First-principles data

Formula  System  Theory  Remark  Result
free-standing ZrO2 slab (parent phase: polar orthorhombic Pca21, orientation: (010), cation layers: 6)  top and bottom surfaces each with 1 adsorbed HF per 27 Å² cell, polar direction c  one-shot HSE06 on r²SCAN+rVV10 orbitals and geometries  not checked against measurements; the bare film is only metastable  E_ads per HF on the clean slab (negative if exothermic) -2.175 eV
free-standing Hf0.5Zr0.5O2 slab (parent phase: antipolar orthorhombic Pbca, orientation: (100), cation layers: 6)  indices based on a 10.0 × 5.2 × 5.1 Å unit cell, layered Hf/Zr ordering, 2 adsorbed NH3 per face, 27 Å² surface cell  r²SCAN on r²SCAN+rVV10 geometries  not checked against measurements; the bare film is only metastable  E_ads per NH3 on the clean slab (negative if exothermic) -1.218 eV
a free-standing (011) film of 8 cation layers cut from polar orthorhombic (Pca21) HfO2  polar axis c, with 1 H2O taken up on each face and 1 × (H⁺ taken off on the positive face and H⁺ added on the negative face) per 37 Å² cell  PBEsol on r²SCAN+rVV10 geometries  not checked against measurements; the bare film is only metastable  cumulative H2O adsorption energy per cell on the initially bare film (negative if energetically favoured) -4.421 eV